Calculated properties

| Crystal | Space group | System | Functional | Result |
|---|---|---|---|---|
| Se2V3 | I4/mmm, #139 | fixed V3Te2 cell | LDA | N(E) within ~0.2 eV of EF 0.835 states/eV per atom |
| Cu2In4Ni | R-3m, #166 | - | r2SCAN-L | N(E) within ~0.2 eV of EF 0.441 states/eV per atom |
| AlBaCuZn | R3m, #160 | - | vdW-DF3-opt2 | N(E) within ~0.2 eV of EF 0.614 states/eV per atom; mean carrier speed at the Fermi energy 4.521 10⁵ m/s |
| ZrCoGe | P4/nmm | - | r2SCAN | N(E) within ~0.2 eV of EF 0.765 states/eV per atom |
| AlO6Sr2Ti | Fm-3m, #225 | - | rMS-RPBEl | N(E) within ~0.2 eV of EF 0.433 states/eV per atom |
| CuAl6Ge2 | P-62m | - | HISS | N(E) within ~0.2 eV of EF 0.326 states/eV per atom |
| Au3MoZn2 | P4/mmm, #123 | fixed MoRh3Zn2 cell | LDA (VWN) | N(E) within ~0.2 eV of EF 0.412 states/eV per atom |
| AlO6Sr2Zr | Fm-3m, #225 | - | rMS-RPBEl | N(E) within ~0.2 eV of EF 0.462 states/eV per atom |
| CaLaCu4 | Imm2 | - | LDA (VWN) | N(E) within ~0.2 eV of EF 0.564 states/eV per atom |
| Bi2ScTi2Zr | I4mm, #107 | - | r2SCAN | N(E) within ~0.2 eV of EF 0.775 states/eV per atom |
| MgNbAl4 | F-43m | - | PBEsol+SOC | N(E) within ~0.2 eV of EF 0.766 states/eV per atom |
| CoIrGe2Si2 | R-3m | - | PBEsol | N(E) within ~0.2 eV of EF 0.381 states/eV per atom; arithmetic mean of the Voigt and Reuss shear moduli 36.05 GPa; VRH Young's modulus 100.9 GPa; single-crystal elastic constant C11 199.5 GPa; single-crystal elastic constant C12 128.6 GPa; single-crystal elastic constant C13 158.9 GPa |